First-principles data

According to HSE06, the (10-11) surface of Fe-Ni compound FeNi6 (space group No. 148) (t_film = 4.1 Å) has a theoretical band-gap energy of 0.00 eV.

According to PBEsol, a neutral Sb-on-Ru antisite in NdRu4Sb12 (space group Im-3) (34-atom cell) has a mean radial shift ⟨Δr⟩ of the defect's first neighbours (negative if inward) of 0.256 Å and a largest host-atom relaxation distance of 0.271 Å.